Simulation summary

| Crystal | Symmetry | Method | Energy of formation [eV/atom] |
|---|---|---|---|
| ZnCo2B2 | Cmmm | r2SCAN meta-GGA | -0.1 |
| Zr12Sn2RuO32As | I-42m | r2SCAN meta-GGA | -3.1 |
| Co3Si | P63/mmc | r2SCAN meta-GGA | -0.1 |
| HfAgYTe4 | P2/m | r²SCAN+rVV10 | -1.0 |